{"compound": "PrClF2", "space_group": "P21/m", "method": "HSE", "remark": "4f levels left out", "calculated lowest direct bandgap [eV]": 6.81}
{"compound": "ScZrC2", "space_group": "R-3m", "method": "r²SCAN", "K0 [GPa]": 190}
{"compound": "Ti9Si12Se2S", "space_group": "F222", "method": "r²SCAN", "K0 [GPa]": 132}
{"compound": "zirconium", "space_group": "Cmcm", "method": "r²SCAN", "area-weighted mean surface energy from the Wulff construction [J m-2]": 1.75, "dominant facet family's share of the equilibrium crystal shape (ECS) area [%]": 21, "ECS flatness": 1, "elongation of the Wulff shape": 1.01, "degree of sphericity of the equilibrium crystal habit": 0.96, "E_f of a 5 nm nanoparticle [eV atom⁻¹]": 0.340, "expt.": "Zr (α (hcp), P63/mmc): mean surface energy 1.9 J/m²"}
{"compound": "CaLaMgFeO6", "space_group": "Pc", "method": "r2SCAN+rVV10", "modulus of rigidity [GPa]": 87, "Young's modulus of elasticity [GPa]": 222}
{"compound": "Nb5S6F6", "space_group": "C2/c", "method": "r2SCAN+rVV10", "exfoliation energy [meV/Å^2]": 15.5}
{"compound": "NbNi8InGa6", "space_group": "Pm-3m", "system": "(110) surface plane", "method": "r²SCAN", "remark": "on the NbNi4InGa2 side of (110), C next to Nb, H to Nb and Ni", "dissociative adsorption barrier of gas-phase CH4 (r2SCAN) [eV]": 0.41, "ΔE‡_diss(CH4*, r²SCAN) [eV]": 0.71, "CH4 dissociation TS energy (r2SCAN) [eV]": 0.41, "adsorption energy ΔE_ads of CH4 dissociated into neighboring fragments, calculated with r2SCAN [eV]": -0.04}
{"compound": "In2GaO4F", "space_group": "Pnma", "method": "r²SCAN", "magnetization M [μB/atom]": 0.00}
{"compound": "AgPd7O12", "space_group": "P2/m", "system": "(001) surface plane", "method": "RPBE", "energy of adsorption of OH (GGA-RPBE) [eV]": 0.75, "energy of adsorption of OOH (GGA-RPBE) [eV]": 3.78, "OH adsorption energy minus OOH adsorption energy using the RPBE functional [eV]": -3.03}
{"compound": "YCu3Al2", "space_group": "P6/mmm", "method": "r²SCAN", "ΔEf [eV atom⁻¹]": -0.38}
{"compound": "Pd5B", "space_group": "P21/c", "system": "(010) surface plane", "method": "r²SCAN", "r2SCAN molecular adsorption energy of H2O [eV]": -0.54}
{"compound": "KIn4", "space_group": "I4/mmm", "method": "r²SCAN", "magnetization M [μB/atom]": 0.00}
{"compound": "BaLa2MgSe5", "space_group": "I4/mcm", "method": "HSE", "ΔEf [eV atom⁻¹]": -2.08}
{"compound": "LiBaMgGaSiN4", "space_group": "P42", "method": "r2SCAN+rVV10", "modulus of rigidity [GPa]": 77, "Young's modulus of elasticity [GPa]": 192}
{"compound": "LiAgF4", "space_group": "I4/mcm", "system": "(100) surface plane", "method": "r²SCAN", "specific surface energy [J m-2]": 0.20}
{"compound": "NiMoO4", "space_group": "Cmcm", "method": "r2SCAN+U+rVV10", "magnetization M [μB/atom]": 0.00}
{"compound": "YPtIn2", "space_group": "Cmcm", "method": "r²SCAN", "modulus of rigidity [GPa]": 44, "Young's modulus of elasticity [GPa]": 114}
{"compound": "Ca16La7BeSb8O48", "space_group": "P1", "method": "r2SCANh", "mean atomic volume [A^3/atom]": 13.8}
{"compound": "Na3Y4AgSe6S2", "space_group": "R-3m", "method": "r²SCAN", "mean atomic volume [A^3/atom]": 24.6}
{"compound": "Cs2Cu3Se4", "space_group": "C2/m", "method": "r²SCAN", "K0 [GPa]": 27}
{"compound": "NaLa3SiSe3", "space_group": "I4132", "method": "r²SCAN", "ΔEf [eV atom⁻¹]": -1.79}
{"compound": "Nb6O", "space_group": "C2/m", "system": "(001) surface plane", "method": "r²SCAN", "vacuum work function [eV]": 4.34}
{"compound": "ScTiCo2Si2", "space_group": "P21/c", "method": "r²SCAN", "mean atomic volume [A^3/atom]": 13.7}
{"compound": "Sr2SnSiAs4", "space_group": "C2/c", "method": "r²SCAN", "magnetization M [μB/atom]": 0.00}
{"compound": "Sm2Te3O12", "space_group": "P-3m1", "system": "element: O", "method": "r²SCAN", "E_f(V_O) at the surface [eV]": 0.31}
{"compound": "HfNiB2", "space_group": "Cmcm", "system": "interstitial H", "method": "r²SCAN", "E_bind (single H interstitial) [eV]": -1.11, "effective volume of one added hydrogen atom [Å^3]": 2.6, "difference in total cell magnetic moment (with minus without one interstitial H atom) [μB]": 0.00}
{"compound": "YNiRh2B", "space_group": "P4/mmm", "method": "r²SCAN", "ΔEf [eV atom⁻¹]": -0.74}
{"compound": "Rb2HgH4", "space_group": "Pnma", "method": "r2SCANh", "magnetization M [μB/atom]": 0.00}
{"compound": "Sc3InO6", "space_group": "Pcca", "system": "(110) surface", "method": "r²SCAN", "specific surface energy [J m-2]": 1.43}
{"compound": "indium(III) borate", "space_group": "P-31c", "system": "H interstitial", "method": "r2SCAN, against HSE06's band edges", "donor depth below Ec [eV]": 0.63, "acceptor ionization energy [eV]": 3.93, "deepest defect transition level, from the nearer of the VBM and CBM [eV]": 0.63, "ΔE_form(H_i, q = +1, EF = E_VBM) for a H2 gas reservoir [eV]": -1.63}
{"compound": "LaScGe", "space_group": "I4/mmm", "method": "GGA-PBEsol", "mean atomic volume [A^3/atom]": 24.8}
{"compound": "V4Mn2CoSi", "space_group": "R-3m", "method": "r²SCAN", "mean atomic volume [A^3/atom]": 13.0}